Simulation summary

| crystal | space group | system | method | V/N [A^3/atom] |
|---|---|---|---|---|
| monoclinic Cu2SrN2 | P2/m, no. 10 | +1.5% biaxial strain in the (010) plane | PBE | 14.7 |
| Fe4Co3Pt | P4/mmm | - | PET-OMat-S (machine-learned potential) | 12.2 |
| orthorhombic ZnCaO2 | Cmmm, no. 65 | - | r2SCAN | 15.2 |
| tetragonal YGaN2 | P-4m2, no. 115 | - | PBE+D3(BJ) | 14.6 |